Calculated properties

Cs3In2Bi3 (No. 63) was studied in r2SCAN+rVV10, where its mean Bader charge (Cs) equals 0.67 e, its mean Bader charge (In) equals 0.22 e and its mean Bader charge (Bi) equals -0.82 e.

Sr2TeSe (No. 123) was studied in r2SCAN+rVV10, where its mean Bader charge (Sr) equals 1.50 e, its mean Bader charge (Te) equals -1.47 e and its mean Bader charge (Se) equals -1.53 e.

Within DFT (r2SCAN), RbSrZnF6 (No. 74) is found to have a mean Bader charge (Rb) of 0.93 e, a mean Bader charge (Sr) of 1.73 e, a mean Bader charge (Zn) of 1.72 e and a mean Bader charge (F) of -0.73 e.

Fr2Na2IrO4 (C2/m) was studied in DFT (r2SCAN), where its mean Bader charge (Fr) equals 0.82 e, its mean Bader charge (Na) equals 0.87 e, its mean Bader charge (Ir) equals 1.37 e and its mean Bader charge (O) equals -1.19 e.

Within DFT (r2SCAN), LaMg2GaSn (No. 107) is found to have a mean Bader charge (La) of 1.41 e, a mean Bader charge (Mg) of 1.43 e, a mean Bader charge (Ga) of -2.18 e and a mean Bader charge (Sn) of -2.09 e.

BaAgBi2 (No. 129) was studied in r2SCAN+rVV10, where its mean Bader charge (Ba) equals 1.24 e, its mean Bader charge (Ag) equals -0.23 e and its mean Bader charge (Bi) equals -0.50 e.

Within r2SCAN+rVV10, Dy5Sb3 (No. 193) is found to have a mean Bader charge (Dy) of 1.15 e and a mean Bader charge (Sb) of -1.91 e.

MgHfNiPt (No. 216) was studied in DFT (r2SCAN), where its mean Bader charge (Mg) equals 1.60 e, its mean Bader charge (Hf) equals 1.69 e, its mean Bader charge (Ni) equals -0.95 e and its mean Bader charge (Pt) equals -2.34 e.

TlYSe2 (No. 194) was studied in r2SCAN+rVV10, where its mean Bader charge (Tl) equals 0.58 e, its mean Bader charge (Y) equals 1.95 e and its mean Bader charge (Se) equals -1.27 e.

Within DFT (r2SCAN), Pd8GeAs2 (No. 12) is found to have a mean Bader charge (Pd) of -0.11 e, a mean Bader charge (Ge) of 0.51 e and a mean Bader charge (As) of 0.17 e.

SnTaS2 (No. 187) was studied in DFT (r2SCAN), where its mean Bader charge (Sn) equals 0.41 e, its mean Bader charge (Ta) equals 1.69 e and its mean Bader charge (S) equals -1.05 e.

YRhAgIn (No. 216) was studied in DFT (r2SCAN), where its mean Bader charge (Y) equals 1.68 e, its mean Bader charge (Rh) equals -1.23 e, its mean Bader charge (Ag) equals -0.61 e and its mean Bader charge (In) equals 0.16 e.

Na3Li3ZnF8 (No. 166) was studied in DFT (r2SCAN), where its mean Bader charge (Na) equals 0.89 e, its mean Bader charge (Li) equals 0.92 e, its mean Bader charge (Zn) equals 1.46 e and its mean Bader charge (F) equals -0.86 e.

C12H12Cl2GaN (No. 4) was studied in r2SCAN+rVV10, where its mean Bader charge (N) equals -1.15 e, its mean Bader charge (H) equals 0.06 e, its mean Bader charge (Ga) equals 1.53 e, its mean Bader charge (C) equals 0.01 e and its mean Bader charge (Cl) equals -0.63 e.

YCu2Al (No. 166) was studied in DFT (r2SCAN), where its mean Bader charge (Y) equals 1.65 e, its mean Bader charge (Cu) equals -1.34 e and its mean Bader charge (Al) equals 1.04 e.

Within DFT (r2SCAN), Ba2Sr3Si4 (No. 14) is found to have a mean Bader charge (Ba) of 1.17 e, a mean Bader charge (Sr) of 1.31 e and a mean Bader charge (Si) of -1.57 e.